Relaxed structures from a DFT study of SiH3Cl adsorbed on Si-terminated CoSi2(111) precovered with 0.7 iPr-dad per nm²

They can include metastable forms and reference structures, such as a clean host or a free molecule. Learned potentials proposed many of the starting structures, and made any amorphous part.

A slab (C8ClCo48H19N2Si97), relaxed in rev-vdW-DF2 with the first 72 atoms held:
175
Lattice="13.1029 0 0 -6.5515 11.3475 0 0 0 30" pbc="T T F"
Si 4.368 0 6
Si 10.919 0 6
Si 1.092 1.891 6
Si 7.643 1.891 6
Si -2.184 3.783 6
Si 4.368 3.783 6
Si 1.092 5.674 6
Si 7.643 5.674 6
Si -2.184 7.565 6
Si 4.368 7.565 6
Si -5.46 9.456 6
Si 1.092 9.456 6
Co 2.184 0 6.772
Co 8.735 0 6.772
Co -1.092 1.891 6.772
Co 5.46 1.891 6.772
Co 2.184 3.783 6.772
Co 8.735 3.783 6.772
Co -1.092 5.674 6.772
Co 5.459 5.674 6.772
Co -4.368 7.565 6.772
Co 2.184 7.565 6.772
Co -1.092 9.456 6.772
Co 5.459 9.456 6.772
Si 0 0 7.544
Si 6.551 0 7.544
Si 3.276 1.891 7.544
Si 9.827 1.891 7.544
Si 0 3.783 7.544
Si 6.551 3.783 7.544
Si -3.276 5.674 7.544
Si 3.276 5.674 7.544
Si 0 7.565 7.544
Si 6.551 7.565 7.544
Si -3.276 9.456 7.544
Si 3.276 9.456 7.544
Si 2.184 0 9.088
Si 8.735 0 9.088
Si -1.092 1.891 9.088
Si 5.46 1.891 9.088
Si 2.184 3.783 9.088
Si 8.735 3.783 9.088
Si -1.092 5.674 9.088
Si 5.459 5.674 9.088
Si -4.368 7.565 9.088
Si 2.184 7.565 9.088
Si -1.092 9.456 9.088
Si 5.459 9.456 9.088
Co 0 0 9.861
Co 6.551 0 9.861
Co 3.276 1.891 9.861
Co 9.827 1.891 9.861
Co 0 3.783 9.861
Co 6.551 3.783 9.861
Co -3.276 5.674 9.861
Co 3.276 5.674 9.861
Co 0 7.565 9.861
Co 6.551 7.565 9.861
Co -3.276 9.456 9.861
Co 3.276 9.456 9.861
Si 4.368 0 10.633
Si 10.919 0 10.633
Si 1.092 1.891 10.633
Si 7.643 1.891 10.633
Si -2.184 3.783 10.633
Si 4.368 3.783 10.633
Si 1.092 5.674 10.633
Si 7.643 5.674 10.633
Si -2.184 7.565 10.633
Si 4.368 7.565 10.633
Si -5.46 9.456 10.633
Si 1.092 9.456 10.633
Si 3.287 1.914 12.184
Si 9.839 1.87 12.187
Si -0.003 3.783 12.178
Si 6.55 3.778 12.183
Si 3.29 5.689 12.185
Si 9.807 5.671 12.186
Si -0.003 7.565 12.178
Si 6.545 7.561 12.18
Si 3.291 9.439 12.188
Si -3.292 9.457 12.188
Si -0.003 11.344 12.18
Si 6.55 11.34 12.183
Co 4.363 0.007 12.928
Co 1.093 1.892 12.915
Co 7.647 1.882 12.924
Co 10.915 3.783 12.928
Co 1.093 5.674 12.923
Co -2.188 7.562 12.923
Co 1.094 9.455 12.919
Co 4.384 3.809 12.967
Co 7.614 5.668 12.954
Co 4.393 7.565 13.005
Co 7.618 9.45 12.958
Co 4.381 11.32 12.96
Si 2.18 0.004 13.697
Si -1.09 1.887 13.703
Si 5.463 1.894 13.71
Si 2.188 3.789 13.691
Si 8.733 3.77 13.698
Si -1.1 5.674 13.705
Si 2.184 7.563 13.692
Si 8.728 7.561 13.7
Si -1.097 9.455 13.696
Si 2.187 11.334 13.707
Si 5.463 5.679 13.822
Si 5.461 9.455 13.814
Si 4.371 0.003 15.238
Si 1.087 1.907 15.215
Si 7.651 1.876 15.226
Si -2.177 3.791 15.238
Si 1.043 5.671 15.218
Si -2.173 7.562 15.233
Si 1.076 9.459 15.224
Si 4.369 3.798 15.281
Si 7.646 5.642 15.261
Si 4.391 7.564 15.319
Si 7.643 9.445 15.267
Si 4.378 11.329 15.277
Co 8.73 0.001 16.013
Co 5.459 1.889 16.01
Co 11.998 1.904 16.002
Co 2.172 3.782 15.983
Co 8.754 3.768 15.997
Co -1.102 5.676 16.02
Co -4.353 7.554 15.992
Co 2.182 7.551 15.973
Co -1.088 9.458 15.998
Co -4.373 11.344 15.99
Co 5.484 5.688 16.234
Co 5.473 9.471 16.211
Si 0.028 0.096 16.648
Si -3.257 9.457 16.646
Si 3.26 1.88 16.665
Si 9.823 1.89 16.7
Si 6.616 3.717 16.651
Si 0.001 3.78 16.696
Si 3.179 5.653 16.671
Si 9.827 5.672 16.701
Si 6.664 7.518 16.738
Si 0.008 7.569 16.683
Si 3.194 9.463 16.66
Si -0.002 11.346 16.704
N 4.353 5.756 18.079
N 6.037 8.469 18.143
H 4.514 3.692 18.335
H -5.284 9.536 18.362
C 4.159 6.962 18.825
C 4.873 8.098 18.847
C 4.446 4.564 19.006
C 7.048 9.14 19.042
H 6.606 4.791 19.228
H 5.828 10.955 19.219
H 2.282 4.423 19.26
H 8.181 7.309 19.376
H -1.963 8.066 19.402
H 3.267 6.961 19.459
H 4.487 8.881 19.506
H 0.06 9.447 19.653
C 6.471 10.309 19.838
C 3.197 4.382 19.87
C 5.711 4.641 19.852
C 7.694 8.105 19.96
Cl -2.461 10.878 19.984
Si -1.305 9.158 20.167
H -5.797 10.924 20.206
H 3.239 3.388 20.341
H 5.838 3.702 20.412
H 5.651 5.47 20.574
H 6.946 7.65 20.628
H -4.645 8.593 20.584
H 3.132 5.128 20.676
H 5.894 9.974 20.713
H -1.257 8.824 21.619

A slab (C8ClCo48H19N2Si97), relaxed in rev-vdW-DF2 with the first 72 atoms held:
175
Lattice="13.1029 0 0 -6.5515 11.3475 0 0 0 30" pbc="T T F"
Si 4.368 0 6
Si 10.919 0 6
Si 1.092 1.891 6
Si 7.643 1.891 6
Si -2.184 3.783 6
Si 4.368 3.783 6
Si 1.092 5.674 6
Si 7.643 5.674 6
Si -2.184 7.565 6
Si 4.368 7.565 6
Si -5.46 9.456 6
Si 1.092 9.456 6
Co 2.184 0 6.772
Co 8.735 0 6.772
Co -1.092 1.891 6.772
Co 5.46 1.891 6.772
Co 2.184 3.783 6.772
Co 8.735 3.783 6.772
Co -1.092 5.674 6.772
Co 5.459 5.674 6.772
Co -4.368 7.565 6.772
Co 2.184 7.565 6.772
Co -1.092 9.456 6.772
Co 5.459 9.456 6.772
Si 0 0 7.544
Si 6.551 0 7.544
Si 3.276 1.891 7.544
Si 9.827 1.891 7.544
Si 0 3.783 7.544
Si 6.551 3.783 7.544
Si -3.276 5.674 7.544
Si 3.276 5.674 7.544
Si 0 7.565 7.544
Si 6.551 7.565 7.544
Si -3.276 9.456 7.544
Si 3.276 9.456 7.544
Si 2.184 0 9.088
Si 8.735 0 9.088
Si -1.092 1.891 9.088
Si 5.46 1.891 9.088
Si 2.184 3.783 9.088
Si 8.735 3.783 9.088
Si -1.092 5.674 9.088
Si 5.459 5.674 9.088
Si -4.368 7.565 9.088
Si 2.184 7.565 9.088
Si -1.092 9.456 9.088
Si 5.459 9.456 9.088
Co 0 0 9.861
Co 6.551 0 9.861
Co 3.276 1.891 9.861
Co 9.827 1.891 9.861
Co 0 3.783 9.861
Co 6.551 3.783 9.861
Co -3.276 5.674 9.861
Co 3.276 5.674 9.861
Co 0 7.565 9.861
Co 6.551 7.565 9.861
Co -3.276 9.456 9.861
Co 3.276 9.456 9.861
Si 4.368 0 10.633
Si 10.919 0 10.633
Si 1.092 1.891 10.633
Si 7.643 1.891 10.633
Si -2.184 3.783 10.633
Si 4.368 3.783 10.633
Si 1.092 5.674 10.633
Si 7.643 5.674 10.633
Si -2.184 7.565 10.633
Si 4.368 7.565 10.633
Si -5.46 9.456 10.633
Si 1.092 9.456 10.633
Si 0.013 0.021 12.184
Si 3.281 1.912 12.185
Si 9.827 1.886 12.18
Si -0.002 3.779 12.183
Si 6.53 3.787 12.188
Si 3.277 5.668 12.181
Si 9.803 5.673 12.187
Si 0.009 7.547 12.187
Si 6.546 7.561 12.183
Si 3.287 9.443 12.188
Si -3.276 9.453 12.179
Si 0.003 11.344 12.179
Co 4.366 0.002 12.921
Co 10.928 -0.001 12.931
Co 7.643 1.891 12.92
Co 10.909 3.78 12.923
Co -2.182 7.561 12.927
Co -5.461 9.458 12.917
Co 1.095 9.452 12.924
Co 1.106 1.918 12.968
Co 4.356 3.806 13.004
Co 1.102 5.646 12.953
Co 7.613 5.673 12.96
Co 4.377 7.542 12.959
Si 2.187 0.006 13.692
Si -1.092 1.895 13.711
Si 5.458 1.889 13.688
Si 8.722 3.779 13.706
Si -1.101 5.665 13.695
Si 2.185 7.556 13.701
Si 8.731 7.565 13.704
Si -1.086 9.45 13.7
Si 5.465 9.456 13.705
Si 2.186 11.343 13.703
Si 2.187 3.788 13.821
Si 5.458 5.676 13.814
Si 10.918 0.004 15.239
Si 7.654 1.879 15.224
Si 10.902 3.781 15.225
Si -2.179 7.576 15.235
Si -5.444 9.461 15.218
Si 1.088 9.464 15.235
Si -2.162 11.303 15.217
Si 1.105 1.9 15.281
Si 4.355 3.803 15.317
Si 1.066 5.659 15.258
Si 7.624 5.676 15.276
Si 4.359 7.561 15.269
Co 8.734 0.005 16.011
Co 5.446 1.884 15.967
Co 12.008 1.889 16.011
Co 8.739 3.78 16.01
Co -1.113 5.682 15.993
Co -4.349 7.562 16.003
Co 2.17 7.57 15.993
Co -1.081 9.449 16.011
Co 5.458 9.452 16.002
Co -4.362 11.336 15.986
Co 2.187 3.812 16.232
Co 5.468 5.694 16.21
Si -0.088 3.806 16.646
Si 6.622 7.637 16.648
Si 6.547 0.012 16.682
Si 3.305 1.794 16.676
Si 9.825 1.892 16.708
Si 6.598 3.714 16.655
Si -3.273 5.671 16.699
Si 3.182 5.746 16.74
Si -0.002 7.563 16.688
Si -3.273 9.457 16.698
Si 3.266 9.472 16.663
Si 6.551 11.331 16.669
N 2.809 2.871 18.076
N 4.325 5.672 18.142
H 0.925 2.014 18.338
H 4.372 7.746 18.356
C 3.958 3.292 18.821
C 4.588 4.477 18.844
C 1.719 2.384 19.006
C 4.411 6.881 19.038
H 1.251 9.671 19.081
H 0.876 4.39 19.202
H 6.591 6.716 19.213
H 2.632 0.422 19.288
H 4.403 2.514 19.448
H 2.261 6.93 19.37
H 5.464 4.529 19.497
C 1.174 3.54 19.837
C 5.713 6.959 19.833
C 2.161 1.216 19.886
H -0.5 8.143 19.901
C 3.192 6.935 19.958
H 5.841 7.988 20.198
Si 0.264 9.394 20.158
Cl -1.081 10.976 20.249
H 1.271 0.785 20.369
H 0.289 3.207 20.398
H 1.928 3.894 20.557
H 3.179 6.077 20.648
H 3.222 7.857 20.558
H 2.853 1.526 20.683
H 5.708 6.293 20.708
H 0.939 9.322 21.484

A slab (C8ClCo48H19N2Si97), relaxed in rev-vdW-DF2 with the first 72 atoms held:
175
Lattice="13.1029 0 0 -6.5515 11.3475 0 0 0 30" pbc="T T F"
Si 4.368 0 6
Si 10.919 0 6
Si 1.092 1.891 6
Si 7.643 1.891 6
Si -2.184 3.783 6
Si 4.368 3.783 6
Si 1.092 5.674 6
Si 7.643 5.674 6
Si -2.184 7.565 6
Si 4.368 7.565 6
Si -5.46 9.456 6
Si 1.092 9.456 6
Co 2.184 0 6.772
Co 8.735 0 6.772
Co -1.092 1.891 6.772
Co 5.46 1.891 6.772
Co 2.184 3.783 6.772
Co 8.735 3.783 6.772
Co -1.092 5.674 6.772
Co 5.459 5.674 6.772
Co -4.368 7.565 6.772
Co 2.184 7.565 6.772
Co -1.092 9.456 6.772
Co 5.459 9.456 6.772
Si 0 0 7.544
Si 6.551 0 7.544
Si 3.276 1.891 7.544
Si 9.827 1.891 7.544
Si 0 3.783 7.544
Si 6.551 3.783 7.544
Si -3.276 5.674 7.544
Si 3.276 5.674 7.544
Si 0 7.565 7.544
Si 6.551 7.565 7.544
Si -3.276 9.456 7.544
Si 3.276 9.456 7.544
Si 2.184 0 9.088
Si 8.735 0 9.088
Si -1.092 1.891 9.088
Si 5.46 1.891 9.088
Si 2.184 3.783 9.088
Si 8.735 3.783 9.088
Si -1.092 5.674 9.088
Si 5.459 5.674 9.088
Si -4.368 7.565 9.088
Si 2.184 7.565 9.088
Si -1.092 9.456 9.088
Si 5.459 9.456 9.088
Co 0 0 9.861
Co 6.551 0 9.861
Co 3.276 1.891 9.861
Co 9.827 1.891 9.861
Co 0 3.783 9.861
Co 6.551 3.783 9.861
Co -3.276 5.674 9.861
Co 3.276 5.674 9.861
Co 0 7.565 9.861
Co 6.551 7.565 9.861
Co -3.276 9.456 9.861
Co 3.276 9.456 9.861
Si 4.368 0 10.633
Si 10.919 0 10.633
Si 1.092 1.891 10.633
Si 7.643 1.891 10.633
Si -2.184 3.783 10.633
Si 4.368 3.783 10.633
Si 1.092 5.674 10.633
Si 7.643 5.674 10.633
Si -2.184 7.565 10.633
Si 4.368 7.565 10.633
Si -5.46 9.456 10.633
Si 1.092 9.456 10.633
Si 0.012 0.021 12.184
Si 3.28 1.912 12.185
Si 9.826 1.886 12.18
Si -0.003 3.778 12.183
Si 6.529 3.787 12.188
Si 3.277 5.668 12.181
Si 9.803 5.673 12.187
Si 0.009 7.547 12.187
Si 6.546 7.561 12.183
Si 3.286 9.443 12.188
Si -3.276 9.453 12.179
Si 0.002 11.344 12.179
Co 4.366 0.002 12.921
Co 10.927 -0.001 12.931
Co 7.642 1.891 12.92
Co 10.909 3.78 12.923
Co -2.183 7.561 12.927
Co 1.094 9.452 12.924
Co 7.641 9.457 12.917
Co 1.105 1.918 12.967
Co 4.355 3.806 13.004
Co 1.102 5.645 12.953
Co 7.613 5.673 12.96
Co 4.377 7.542 12.959
Si 2.187 0.006 13.692
Si -1.093 1.895 13.712
Si 5.457 1.889 13.687
Si 8.722 3.779 13.706
Si -1.102 5.665 13.695
Si 2.185 7.556 13.7
Si 8.73 7.565 13.704
Si -1.087 9.45 13.7
Si 5.464 9.456 13.706
Si 2.186 11.343 13.703
Si 2.186 3.787 13.82
Si 5.457 5.676 13.815
Si 10.917 0.003 15.239
Si 7.653 1.879 15.224
Si 10.9 3.781 15.225
Si -2.181 7.576 15.235
Si -5.446 9.46 15.218
Si 1.087 9.464 15.235
Si -2.163 11.303 15.217
Si 1.104 1.899 15.281
Si 4.354 3.803 15.317
Si 1.064 5.658 15.258
Si 7.622 5.676 15.276
Si 4.358 7.561 15.269
Co 8.732 0.005 16.011
Co 5.445 1.884 15.966
Co 12.007 1.889 16.011
Co 8.738 3.78 16.01
Co -1.115 5.682 15.993
Co -4.35 7.562 16.004
Co 2.168 7.569 15.992
Co -1.083 9.449 16.011
Co 5.457 9.451 16.003
Co -4.364 11.336 15.985
Co 2.184 3.81 16.232
Co 5.466 5.694 16.21
Si -0.09 3.805 16.647
Si 6.546 0.012 16.682
Si 3.304 1.794 16.675
Si 9.824 1.892 16.709
Si 6.597 3.714 16.656
Si -3.274 5.67 16.7
Si 3.179 5.745 16.738
Si -0.003 7.562 16.689
Si 6.621 7.637 16.651
Si -3.274 9.457 16.698
Si 3.264 9.472 16.662
Si 6.55 11.33 16.668
N 2.807 2.869 18.077
N 4.319 5.672 18.143
H 0.925 2.004 18.335
H 4.354 7.746 18.359
C 3.954 3.292 18.822
C 4.583 4.478 18.845
C 1.718 2.376 19.005
C 4.394 6.881 19.041
H 1.25 9.654 19.078
H 0.867 4.377 19.206
H 6.574 6.73 19.223
H 2.64 0.416 19.282
H 4.4 2.514 19.45
H 2.243 6.918 19.364
H 5.458 4.531 19.498
C 1.169 3.527 19.839
C 5.693 6.965 19.84
C 2.165 1.206 19.882
H -0.539 8.179 19.913
C 3.172 6.927 19.956
H 5.812 7.994 20.21
Si 0.26 9.409 20.16
Cl -1.041 11.028 20.247
H 1.276 0.77 20.363
H 0.285 3.189 20.399
H 1.921 3.882 20.56
H 3.161 6.068 20.645
H 3.195 7.849 20.556
H 2.854 1.517 20.681
H 5.688 6.296 20.714
H 0.937 9.326 21.484

A slab (C8ClCo48H19N2Si97), relaxed in rev-vdW-DF2 with the first 72 atoms held:
175
Lattice="13.1029 0 0 -6.5515 11.3475 0 0 0 30" pbc="T T F"
Si 4.368 0 6
Si 10.919 0 6
Si 1.092 1.891 6
Si 7.643 1.891 6
Si -2.184 3.783 6
Si 4.368 3.783 6
Si 1.092 5.674 6
Si 7.643 5.674 6
Si -2.184 7.565 6
Si 4.368 7.565 6
Si -5.46 9.456 6
Si 1.092 9.456 6
Co 2.184 0 6.772
Co 8.735 0 6.772
Co -1.092 1.891 6.772
Co 5.46 1.891 6.772
Co 2.184 3.783 6.772
Co 8.735 3.783 6.772
Co -1.092 5.674 6.772
Co 5.459 5.674 6.772
Co -4.368 7.565 6.772
Co 2.184 7.565 6.772
Co -1.092 9.456 6.772
Co 5.459 9.456 6.772
Si 0 0 7.544
Si 6.551 0 7.544
Si 3.276 1.891 7.544
Si 9.827 1.891 7.544
Si 0 3.783 7.544
Si 6.551 3.783 7.544
Si -3.276 5.674 7.544
Si 3.276 5.674 7.544
Si 0 7.565 7.544
Si 6.551 7.565 7.544
Si -3.276 9.456 7.544
Si 3.276 9.456 7.544
Si 2.184 0 9.088
Si 8.735 0 9.088
Si -1.092 1.891 9.088
Si 5.46 1.891 9.088
Si 2.184 3.783 9.088
Si 8.735 3.783 9.088
Si -1.092 5.674 9.088
Si 5.459 5.674 9.088
Si -4.368 7.565 9.088
Si 2.184 7.565 9.088
Si -1.092 9.456 9.088
Si 5.459 9.456 9.088
Co 0 0 9.861
Co 6.551 0 9.861
Co 3.276 1.891 9.861
Co 9.827 1.891 9.861
Co 0 3.783 9.861
Co 6.551 3.783 9.861
Co -3.276 5.674 9.861
Co 3.276 5.674 9.861
Co 0 7.565 9.861
Co 6.551 7.565 9.861
Co -3.276 9.456 9.861
Co 3.276 9.456 9.861
Si 4.368 0 10.633
Si 10.919 0 10.633
Si 1.092 1.891 10.633
Si 7.643 1.891 10.633
Si -2.184 3.783 10.633
Si 4.368 3.783 10.633
Si 1.092 5.674 10.633
Si 7.643 5.674 10.633
Si -2.184 7.565 10.633
Si 4.368 7.565 10.633
Si -5.46 9.456 10.633
Si 1.092 9.456 10.633
Si 13.08 0.003 12.188
Si 3.253 1.891 12.187
Si 9.828 1.885 12.181
Si -0.007 3.78 12.183
Si 6.561 3.764 12.186
Si -3.266 5.661 12.188
Si 3.276 5.67 12.178
Si 0.012 7.586 12.184
Si 6.553 7.56 12.178
Si -3.276 9.45 12.18
Si 3.281 9.476 12.185
Si -0.001 11.344 12.182
Co 4.371 3.78 12.928
Co 1.089 5.676 12.915
Co 7.644 5.669 12.926
Co -2.176 7.563 12.931
Co 4.366 7.565 12.922
Co 7.641 9.453 12.919
Co -2.191 11.345 12.922
Co 10.907 0.022 13.005
Co 1.06 1.891 12.956
Co 7.653 1.863 12.955
Co 10.927 3.759 12.96
Co 1.105 9.483 12.968
Si 5.451 1.883 13.698
Si 2.179 3.783 13.7
Si 8.735 3.774 13.7
Si -1.088 5.673 13.705
Si 5.465 5.667 13.706
Si 2.187 7.571 13.691
Si 8.737 7.559 13.704
Si -1.092 9.459 13.712
Si 5.458 9.454 13.688
Si -4.381 11.343 13.696
Si 8.738 0.005 13.822
Si 12.008 1.893 13.813
Si 4.373 3.794 15.237
Si 1.105 5.679 15.216
Si 7.636 5.681 15.237
Si 4.391 7.52 15.218
Si -2.185 7.567 15.24
Si -5.45 9.441 15.224
Si -2.199 11.346 15.224
Si 10.906 0.019 15.318
Si 1.069 1.894 15.271
Si 7.615 1.875 15.261
Si 10.91 3.778 15.27
Si 1.103 9.465 15.281
Co 5.438 1.899 15.999
Co 2.2 3.78 15.999
Co 8.72 3.786 15.992
Co -1.094 5.668 16.003
Co 5.468 5.667 16.021
Co -4.369 7.567 16.011
Co 2.188 7.554 15.983
Co 5.449 9.446 15.968
Co -1.095 9.454 16.014
Co -4.365 11.345 15.994
Co 8.736 0.027 16.235
Co -1.084 1.911 16.212
Si 6.463 0.021 16.655
Si 3.274 1.888 16.683
Si 9.731 1.962 16.738
Si 6.55 3.781 16.699
Si 0.071 3.854 16.65
Si 3.273 5.674 16.695
Si 9.815 5.688 16.663
Si -0.001 7.547 16.669
Si 6.551 7.575 16.697
Si 3.307 9.361 16.669
Si -3.281 9.457 16.698
Si -6.502 11.28 16.651
N 10.874 1.892 18.139
N 2.817 10.429 18.077
H 0.949 9.539 18.348
H -2.18 3.967 18.357
C 11.144 0.697 18.837
C 3.967 10.857 18.814
C 10.954 3.101 19.038
C 1.743 9.919 19.011
H 7.41 0.555 19.23
H 0.03 2.94 19.22
H 2.705 7.975 19.268
H 8.801 3.16 19.359
H 4.424 10.081 19.436
H -2.692 11.044 19.412
H 12.025 0.747 19.484
H 2.183 1.48 19.66
C -0.851 3.174 19.839
C 9.73 3.157 19.949
C 2.218 8.751 19.878
C 1.186 11.057 19.857
Cl -5.379 10.138 20.115
Si 2.702 0.196 20.201
H -0.728 4.199 20.217
H 1.341 8.292 20.36
H 0.317 10.701 20.43
H 9.755 4.08 20.548
H 8.493 0.079 20.566
H 9.712 2.299 20.638
H -0.858 2.497 20.707
H 2.905 9.071 20.675
H 3.07 0.349 21.637
